First-principles data

Crystal, System, Method, Remark, Result
Al(OEt)3 adsorbed on α-cristobalite SiO2(101) with 4.9 single silanols per nm², "intact molecule, surface coverage 0.61 nm^-2", r2SCAN+rVV10, -, "shortest bond from adsorbate Al to surface O 1.92 Å; min. d(H···O), H-bond with surface O-H as the donor 1.56 Å; largest Δr(Al–O) upon adsorption 0.050 Å; largest Δr(C–O) upon adsorption 0.018 Å"
Al(NMe2)3 adsorbed on bare α-Al2O3(0001), "coverage 0.73 per nm², intact", r2SCAN+rVV10, "partly dissociated, with a bond stretched by over 18%", shortest bond from adsorbate Al to surface O 1.97 Å; shortest bond from adsorbate N to surface Al 1.93 Å; largest Δr(Al–N) upon adsorption 0.356 Å; largest Δr(C–N) upon adsorption 0.034 Å